Simulation summary

With r²SCAN ΔSCF on r²SCAN+rVV10 geometries, we obtain for a C atom (in C2H6Al; bonded to 3 H and Al; C-Al 1.95 Å) of the adsorbed product of the step AlHMe2 → AlMe2* + H* on pristine Co(0001) (coverage 1.19 per nm²) (remark: its lab check passed, but had no case like this; the product may have lower forms) a core-level C 1s binding energy (from the Fermi level, calibrated to one measured line) of 283.20 eV.

Calculations on a C atom (in C7H12NZr; bonded to 3 H and N; one of 2 alike) of the adsorbed product of the step O-Zr(C5H5)(NMe2)2* → O-ZrH(C5H5)(NMe2)* + MeN=CH2 (earlier: ZrCp(NMe2)3 binds at O-H and loses NMe2 as HNMe2) on hydroxylated monoclinic ZrO₂(-111) surface (4.5 bridging OH/nm²) (coverage 0.75 per nm²) with r²SCAN ΔSCF on r²SCAN+rVV10 geometries (remark: its lab check passed, but had no case like this; the product may have lower forms) yield a core-level C 1s binding energy (from the vacuum level of the adsorbate-free surface, calibrated to one measured line) of 290.07 eV.

Calculations on a C atom (in a molecule with no bond to the surface; bonded to 3 H and C) of intact adsorbed Si(nPr)Cl3 on pristine Cu(111) (coverage 1.14 per nm²) with PBEsol ΔSCF on r²SCAN+rVV10 geometries (remark: its lab check passed, but had no case like this; at best metastable, as a reacted form is lower) yield a core-level C 1s binding energy (from the Fermi level, calibrated to one measured line) of 284.40 eV.

With PBEsol ΔSCF on r²SCAN+rVV10 geometries, we obtain for a C atom (in C3H9Si; bonded to 3 H and Si; one of 3 alike) of reacted SiMe3(OMe) (split into C3H9Si (on N) and CH3O (on Ta)) on clean cubic TaN(100) in a distorted geometry (coverage 0.65 per nm²) (remark: its lab check passed, but had no case like this; the thin slab distorts; the surface is metastable, as it has a lower form; the slab is probably too thin, so it may be 0.4 eV off; other products may be lower) a core-level C 1s binding energy (from the Fermi level, calibrated to one measured line) of 284.95 eV.

Calculations on a C atom (in C2H6In; bonded to 3 H and In; one of 2 alike) of the adsorbed product of the step InMe3 → InMe2* + Me* on W(110), with half a layer of O in threefold hollows (2×1) (coverage 0.88 per nm²) with RPBE ΔSCF on r²SCAN+rVV10 geometries (remark: its lab check passed, but had no case like this; the product may have lower forms) yield a core-level C 1s binding energy (from the Fermi level, calibrated to one measured line) of 283.25 eV.

Calculations on a C atom (in a molecule with no bond to the surface; bonded to 3 H and N; one of 4 alike) of intact adsorbed tetramethylethylenediamine on α-cristobalite SiO₂(101) with 4.9 Q³ silanols/nm² (coverage 0.61 per nm²) with PBEsol ΔSCF on r²SCAN+rVV10 geometries (remark: its lab check passed, but had no case like this) yield a core-level C 1s binding energy (from the vacuum level of the adsorbate-free surface, calibrated to one measured line) of 291.75 eV.

Calculations on a C atom (in C2H5; bonded to 3 H and C) of reacted ZnEt2 (split into C2H5Zn (on C and Si) and C2H5 (on Si)) on bare 4H-SiC(11-20) (coverage 0.93 per nm²) with HSE06 ΔSCF on r²SCAN+rVV10 geometries (remark: its lab check passed, but had no case like this; other products may be lower) yield a core-level C 1s binding energy (from the vacuum level of the adsorbate-free surface, calibrated to one measured line) of 290.26 eV and a core-level C 1s binding-energy shift (relative to the substrate's own line) of 2.36 eV.

Calculations on a C atom (in C16H40N4Ta, which has no bond to the surface; bonded to 3 H and C; one of 9 alike) of reacted Ta(NtBu)(NEt2)3 (turned into C16H40N4Ta (with H from the slab, with no bond to the surface)) on H_fcc/Ru(0001) at θ_H = 1 (coverage 0.63 per nm²) with r²SCAN ΔSCF on r²SCAN+rVV10 geometries (remark: its lab check passed, but had no case like this; other products may be lower; the hole is probably overscreened in this small cell) yield a core-level C 1s binding energy (from the Fermi level, calibrated to one measured line) of 285.50 eV.

Calculations on a C atom (bonded to O and Mo; one of 6 alike) of intact adsorbed Mo(CO)6 on hydroxylated monoclinic HfO2(-111), with 2.3 terminal OH, 2.3 bridging OH and 2.3 H2O per nm² (coverage 0.76 per nm²) with HSE06 ΔSCF on r²SCAN+rVV10 geometries (remark: its lab check passed, but had no case like this; less sure, as electrons probably drifted into a level that the hole pulls down) yield a core-level C 1s binding energy (from the vacuum level of the adsorbate-free surface, calibrated to one measured line) of 293.33 eV.

Calculations on a C atom (bonded to 3 F and C; C-F 1.34 to 1.37 Å, C-C 1.49 Å) of intact adsorbed hexafluoroacetylacetone (enol) on TiN(111) slab capped by a complete layer of NH in place of the next N plane (coverage 1.08 per nm²) with RPBE ΔSCF on r²SCAN+rVV10 geometries (remark: its lab check passed, but had no case like this; an idealized termination; a bond of the surface opens) yield a core-level C 1s binding energy (from the Fermi level, calibrated to one measured line) of 292.10 eV.

With r²SCAN ΔSCF on r²SCAN+rVV10 geometries, we obtain for a C atom (in C6H15O3Si; bonded to 2 H, O and C; one of 3 alike) of reacted Si(OEt)4 (split into C6H15FO3Si (with F from the slab, with no bond to the surface) and C2H5O (on Si)) on Si(100)-(2×1), with one F on each dimer atom (coverage 0.85 per nm²) (remark: its lab check passed, but had no case like this; other products may be lower) a core-level C 1s binding energy (from the vacuum level of the adsorbate-free surface, calibrated to one measured line) of 292.07 eV.

With r²SCAN ΔSCF on r²SCAN+rVV10 geometries, we obtain for a C atom (bonded to 3 H and N; one of 4 alike) of intact adsorbed SiMe2(NMe2)2 on hydroxylated anatase TiO2(001), with 4.7 terminal OH per nm² (coverage 0.78 per nm²) (remark: its lab check passed, but had no case like this; the real surface's full reconstruction is left out; at best metastable, as a reacted form is lower) a core-level C 1s binding energy (from the vacuum level of the adsorbate-free surface, calibrated to one measured line) of 290.51 eV.

Calculations on a C atom (in C4H12N2Si; bonded to 3 H and N; C-N 1.50 Å) of reacted SiH(NMe2)3 (split into C4H12N2Si (on Ga and O), H (on Ga) and C2H6N (on Ga)) on bare β-Ga₂O₃ (010) surface (coverage 0.73 per nm²) with PBEsol ΔSCF on r²SCAN+rVV10 geometries (remark: its lab check passed, but had no case like this; the surface is metastable, as it has a lower form; other products may be lower) yield a core-level C 1s binding energy (from the vacuum level of the adsorbate-free surface, calibrated to one measured line) of 291.76 eV.

Calculations on a C atom (in a molecule with no bond to the surface; bonded to 2 H and 2 C; one of 2 alike) of intact adsorbed BuNH2 on hydroxylated α-Al2O3(0001), with 15.3 bridging OH per nm² (coverage 0.73 per nm²) with r²SCAN ΔSCF on r²SCAN+rVV10 geometries yield a core-level C 1s binding energy (from the vacuum level of the adsorbate-free surface, calibrated to one measured line) of 289.55 eV.

With r²SCAN ΔSCF on r²SCAN+rVV10 geometries, we obtain for a C atom (bonded to 3 H and B, and to Ti of the surface; one of 2 alike) of intact adsorbed BMe3 on bare C54-TiSi2(001) (coverage 0.64 per nm²) (remark: its lab check passed, but had no case like this; the thin slab distorts; the surface is metastable, as it has a lower form; a bond of the surface opens) a core-level C 1s binding energy (from the Fermi level, calibrated to one measured line) of 284.33 eV.

Calculations on a C atom (bonded to 3 H and Si; one of 3 alike) of intact adsorbed SiMe3(OH) on pristine Rh(111) (coverage 1.01 per nm²) with RPBE ΔSCF on r²SCAN+rVV10 geometries (remark: its lab check passed, but had no case like this) yield a core-level C 1s binding energy (from the Fermi level, calibrated to one measured line) of 283.95 eV.

With HSE06 ΔSCF on r²SCAN+rVV10 geometries, we obtain for a C atom (in C2H8AlN2; bonded to 3 H and C) of the adsorbed product of the step N-AlEt2* + N2H4 → N-AlEt(NHNH2)* + C2H6 (earlier: AlEt3 monomer binds at N-H and loses Et as C2H6) on AlN(10-10) slab with each top Al terminated by a single NH₂ and each top N by a single H (coverage 1.08 per nm²) (remark: its lab check passed, but had no case like this; the product may have lower forms) a core-level C 1s binding energy (from the vacuum level of the adsorbate-free surface, calibrated to one measured line) of 288.95 eV.

With HSE06 ΔSCF on r²SCAN+rVV10 geometries, we obtain for a C atom (in C5HF6O2, which has no bond to the surface; bonded to O and 2 C; one of 2 alike) of reacted hexafluoroacetylacetone (enol) (split into C5HF6O2 (with no bond to the surface) and H (on O)) on GaN(0001) slab with a mixed top termination of 75% Ga–OH and 25% Ga–H₂O (coverage 0.95 per nm²) (remark: its lab check passed, but had no case like this; the slab has an unscreened polarization field; the surface is metastable, as it has a lower form; the slab's own field lowers the top's lines by roughly 0.2 eV against the substrate's; other products may be lower; less sure, as electrons probably drifted into a level that the hole pulls down) a core-level C 1s binding energy (from the vacuum level of the adsorbate-free surface, calibrated to one measured line) of 292.44 eV.

With PBEsol ΔSCF on r²SCAN+rVV10 geometries, we obtain for a C atom (in C2H6Al; bonded to 3 H and Al; one of 2 alike) of the adsorbed product of the step AlMe3 → AlMe2* + Me* on clean Ge(100)-p(2×2) surface with asymmetric dimers (coverage 0.78 per nm²) (remark: its lab check passed, but had no case like this; the product may have lower forms) a core-level C 1s binding energy (from the vacuum level of the adsorbate-free surface, calibrated to one measured line) of 287.82 eV.

With RPBE ΔSCF on r²SCAN+rVV10 geometries, we obtain for a C atom (bonded to 3 H and C; one of 3 alike) of intact adsorbed tBuOH on pristine Ir(111) (coverage 0.98 per nm²) (remark: its lab check passed, but had no case like this) a core-level C 1s binding energy (from the Fermi level, calibrated to one measured line) of 284.33 eV.

With PBEsol ΔSCF on r²SCAN+rVV10 geometries, we obtain for a C atom (in C4H13N2Si; bonded to 3 H and N; one of 4 alike) of the adsorbed product of the step Si-H* + SiH(NMe2)3 → Si-SiH(NMe2)2* + HNMe2 on dimerized (100) surface of Si₀.₅Ge₀.₅ with (2×1) periodicity and one hydrogen atom adsorbed on each dimer atom (coverage 0.82 per nm²) (remark: its lab check passed, but had no case like this; one random arrangement of the alloy; the product may have lower forms) a core-level C 1s binding energy (from the vacuum level of the adsorbate-free surface, calibrated to one measured line) of 290.36 eV.

Calculations on a C atom (bonded to 3 H and C; one of 6 alike) of intact adsorbed SiH2(NHtBu)2 on bare MgO (100) substrate (coverage 0.71 per nm²) with r²SCAN ΔSCF on r²SCAN+rVV10 geometries (remark: its lab check passed, but had no case like this) yield a core-level C 1s binding energy (from the vacuum level of the adsorbate-free surface, calibrated to one measured line) of 289.30 eV.

With r²SCAN ΔSCF on r²SCAN+rVV10 geometries, we obtain for a C atom (in C2H3O2; bonded to 2 O and C) of reacted acetic acid (split into C2H3O2 (on Sn) and H (on O)) on clean rutile-SnO₂(110) slab (coverage 0.78 per nm²) (remark: its lab check passed, but had no case like this; other products may be lower; less sure, as electrons probably drifted into a level that the hole pulls down) a core-level C 1s binding energy (from the vacuum level of the adsorbate-free surface, calibrated to one measured line) of 295.28 eV.

Calculations on a surface C atom (bonded to 3 C, and to S of the adsorbate; 0.1 Å above the adsorbate-free surface's top heavy atom) beside reacted EtSH (split into C2H5S (on C) and H (on C)) on bare (100) face of diamond, reconstructed 2×1 with symmetric dimers (coverage 0.99 per nm²) with r²SCAN ΔSCF on r²SCAN+rVV10 geometries (remark: its lab check passed, but had no case like this; other products may be lower) yield a core-level C 1s binding energy (from the vacuum level of the adsorbate-free surface, calibrated to one measured line) of 291.05 eV, a core-level C 1s binding-energy shift (relative to the substrate's own line) of 0.10 eV, an initial-state part of the C 1s shift (relative to the substrate's own line) of 0.28 eV and a final-state (screening) part of the C 1s shift (relative to the substrate's own line) of -0.18 eV.